tetragonal Pt4AuCu [P4/mmm], (110) face, t_film = 9.8 Å by r2SCAN -> average DOS within approximately ±0.2 eV of the Fermi level 1.125 states/eV per atom
rhombohedral MgTi2C [R-3m], (11-20) face, t_film = 7.7 Å by AM05 -> average DOS within approximately ±0.2 eV of the Fermi level 0.949 states/eV per atom
Sc2Zr3Zn2 [R3m], (11-20) surface, 7.2 Å film by r2SCAN+SOC (remark: doubtful: it includes the strain energy of another functional's geometry) -> surface energy γ 1.57 J/m²
trigonal FrAgSnF6 [P312] by r2SCAN+SOC -> calculated band gap 2.98 eV
hexagonal Ba2PdCuP2 [P-6m2], (11-20) face, t_film = 4.2 Å by PBEsol -> electron work function 2.89 eV
BaBiS2F [P4/nmm], (100) surface, 10.5 Å film by vdW-DF3-opt1 -> electron affinity 4.61 eV
monoclinic Cu2ZnSiSe3Te [Cm], Hg_Cu center, substitution level 1/8 by AK13 -> calculated largest E_g near the Fermi energy 0.806 eV, calculated energy of the lowest unoccupied state relative to the highest occupied state 0.000 eV
trigonal Hg3S2Se [P3m1], (11-20) face, t_film = 8.4 Å by r2SCAN (remark: doubtful: the cells may differ in a second way, such as a distortion that only some of them made, so their differences needn't come from the stated change) -> calculated band gap 0.93 eV
hexagonal RhNi3 [P63/mmc], (10-10) face, t_film = 8.8 Å by TM -> average DOS within approximately ±0.2 eV of the Fermi level 1.518 states/eV per atom, spin polarisation of the electronic states near the Fermi level -71.71 %, maximum local spin moment 0.923 μB
monoclinic TiHf2TaSe8 [P2/m] by r2SCAN+D3(BJ) -> average DOS within approximately ±0.4 eV of the Fermi level 0.339 states/eV per atom
NbRh2Zn [I4/mmm] by PET-MAD-S 1.6 (machine-learned potential) (remark: doubtful: it relaxed to a cell whose proportions differ from the given one's by over 8%) -> lowest optical phonon frequency at Γ (imaginary shown as negative) 139.7 cm⁻¹
orthorhombic Co3IrAl3Ga [Pmmm] by r2SCAN -> calculated band gap 0.00 eV
tetragonal Zr4CoIrPt2Cu4Al4 [I-42m] by PBEsol -> calculated band gap 0.00 eV
Pd3Te2Se2 [Cm] by PBEsol -> average DOS within approximately ±0.4 eV of the Fermi level 0.486 states/eV per atom, G_H 24.70 GPa, Young's modulus E in the Hill approximation 68.10 GPa, alloy formation enthalpy from the C2/m parent compounds Pd3Te4 and Pd3Se4 7.615 meV per atom, Poisson's ratio from the Hill-averaged bulk and shear moduli 0.379, polycrystalline P-wave velocity 3.890 km/s
tetragonal FeNbGe2 [P4/nmm], (100) face, t_film = 5.4 Å by r2SCAN (remark: doubtful) -> electron work function 4.43 eV
Ag2Ga2SeTe3 [C2], P substituting for Te (site 2 of 2), 1 in 12 by HSE06 (remark: doubtful: it includes the strain energy of another functional's geometry) -> substitution energy E_sub 1.44 eV